Calculated properties

Q: What does r²SCAN+rVV10 give for the reaction SiHCl3(g) + H* → SiHCl2* + HCl(g) (exchange with a surface group; the two bonds swap partners) at a surface Si atom on H-terminated Si(111) (computational cell spanning 1.15 nm^2) (remark: not checked against measurements)?
A: The adsorption energy prior to reaction (negative values indicate binding) is -0.25 eV, the overall reaction energy ΔE (isolated reactants → isolated products) is 0.62 eV, the energy change on going from infinitely separated reactants to surface-bound products, before any desorb is 0.41 eV and the ΔE_des (gaseous product) is 0.21 eV.

Task: estimate the HSE06-D3(BJ)//r²SCAN+rVV10 with a ωB97M-V cluster correction result for the etch step (*O)Si(OH)3 + H2O(g) → *OH + Si(OH)4(g) (H2O breaking the last Si-O back bond, with a neighbouring group of the surface as the proton's relay; once the site has reacted with 1 H2O) on (0001)-oriented α-quartz (SiO2) with 9.7 × 10¹⁴ geminal surface hydroxyls per cm² (lateral cell size: 1.44 nm²) (remark: not checked against measurements).
Answer: pre-reaction adsorption energy (negative = favorable) -0.60 eV, overall reaction energy (isolated reactants to isolated products) 0.84 eV, final-state energy relative to the separated reactants (products still adsorbed) -0.18 eV and E_des of the gaseous product 1.03 eV